Computed values

At the HSE06+D3 level, Ba2BiInSe5 [Cmc21] shows a total magnetic moment per atom of 0.00 Bohr magnetons per atom.

According to r²SCAN, Mg2PdSb [F-43m] has a total magnetic moment per atom of 0.00 Bohr magnetons per atom.

At the r²SCAN level, orthorhombic CaNbO3 shows a total magnetic moment per atom of 0.00 Bohr magnetons per atom.

According to r²SCAN+rVV10, Tl4SnSe3 [I4/mcm] has a total magnetic moment per atom of 0.00 Bohr magnetons per atom.

At the r²SCAN level, CaOsSi3 [I4mm] shows a total magnetic moment per atom of 0.00 Bohr magnetons per atom.

According to PBEsol, Sc2Ta4O2Se11 [P-1] has a total magnetic moment per atom of 0.00 Bohr magnetons per atom.

According to r²SCAN, Ta2NbAlB8 [P6/mmm] has a total magnetic moment per atom of 0.00 Bohr magnetons per atom.

At the r²SCAN level, Ra [Fm-3m] shows a total magnetic moment per atom of 0.00 Bohr magnetons per atom.